First-principles data

formula  theory  work of separation per unit area [J/m2]  minimum interfacial distance [Å]  interface dipole potential step ΔV [eV]
CuInTe2(103) on top of CuInO2(11-20)  r2SCAN+rVV10  0.955  1.98  0.366
PbSe(110) on top of As2Se3(010)  r2SCAN+rVV10  0.395  3.37  0.177
Cu2ZnSnSe4(100) on top of RuP2(101)  r2SCAN+rVV10  1.55  2.27  -0.329
InGaSb2(001) [zincblende (100)] on top of Te2SO7(010)  r2SCAN+rVV10  0.171  2.74  -0.00942